Simulation summary

Q: What does HSE06 give for a pair made of Fe incorporated on the Ga sublattice and P incorporated on the N sublattice (FeGa–PN) in wurtzite gallium nitride (charge -1, spin 2, about Cs symmetry, nucleus: Ga with 3 N at 1.95 Å and 1 P at 2.20 Å, 3.75 Å from the atom with the most spin) (remark: the isotropic part lacks core polarization)?
A: The isotropic hyperfine parameter a(⁶⁹Ga) is -7.59 MHz and the b(⁶⁹Ga) (axial hf term, A∥ = a + 2b) is 0.23 MHz.